Computed values

We ran PBE0-D3(BJ) on gaseous P(vinyl)3 and found that its central-atom-to-ligand P-C distance is 1.812 angstrom, its q(P) of the central atom, IAO is 0.60 e and its Bader charge of the central P atom is 1.71 e.
When gaseous PEt (name: ethylphosphorus) is calculated with ωB97X-D3(BJ), the distance between the central P atom and a coordinating C atom is 1.838 angstrom.
When gaseous PEtCl2 is calculated with PBE0-D3(BJ), the central-atom-to-ligand P-C distance is 1.835 angstrom, the central-atom-to-ligand P-Cl distance is 2.063 angstrom, the q(P) of the central atom, IAO is 0.66 e and the Bader charge of the central P atom is 1.57 e.
We ran PBE0-D3(BJ) on gaseous PEt2 and found that its central-atom-to-ligand P-C distance is 1.847 angstrom, its q(P) of the central atom, IAO is 0.31 e and its Bader charge of the central P atom is 0.97 e.
When gaseous PMe2(OiPr) is calculated with PBE0-D3(BJ), the central-atom-to-ligand P-C distance is 1.828 angstrom, the central-atom-to-ligand P-O distance is 1.653 angstrom, the q(P) of the central atom, IAO is 0.80 e and the Bader charge of the central P atom is 1.82 e.
When gaseous P(tBu)Cl2 is calculated with PBE0-D3(BJ), the central-atom-to-ligand P-C distance is 1.865 angstrom, the central-atom-to-ligand P-Cl distance is 2.064 angstrom, the q(P) of the central atom, IAO is 0.64 e and the Bader charge of the central P atom is 1.45 e.